First-principles data

| crystal | space group | method | reflectance (450 nm) [%] | reflectance (550 nm) [%] | reflectance (633 nm) [%] | reflectance (650 nm) [%] |
|---|---|---|---|---|---|---|
| Sc₃Ge₇ | Cmmm | r2SCAN | 64 | 63 | 68 | 68 |
| Nb3CSb | Cmcm | r2SCAN | 51 | 52 | 51 | 52 |
| Pd₁₅InBi₄ | P4/mmm | r2SCAN | 64 | 66 | 67 | 67 |
| Ca₃Pd₇Ga₂ | R-3m | r2SCAN | 54 | 60 | 61 | 62 |